We ran r2SCAN on an O atom (bonded to 3 In and 1 Zn; 2.72 Å from the defect) at interstitial H (charge -1; as a hydroxyl; nearest metals Zn at 2.2 Å, In at 2.3 Å, In at 2.4 Å, In at 2.6 Å and Zn at 2.7 Å) in amorphous ternary oxide containing indium and zinc in a mole ratio of 2 to 1 (remark: such values missed their lab check; a learned potential made the glass; it may ionize in a larger cell; metals trap two of the electrons, and in HSE06 such forms are almost never as stable as charge +1; includes a lasting rearrangement of the glass) and found that its quadrupole coupling C_Q of ¹⁷O is 2.27 MHz and its field-gradient asymmetry η is 0.34.

When an O atom (bonded to 4 In; 2.96 Å from the defect) at an O vacancy (charge 0; the missing O was bonded to 3 In and 1 Zn; nearest metals In at 2.0 Å, In at 2.2 Å, In at 2.5 Å, Zn at 3.3 Å and In at 3.5 Å) in amorphous ternary oxide containing indium and zinc in a mole ratio of 5 to 1 is calculated with r2SCAN (remark: such values missed their lab check; a learned potential made the glass; it may ionize in a larger cell), the quadrupole coupling C_Q of ¹⁷O is -2.73 MHz and the field-gradient asymmetry η is 0.41.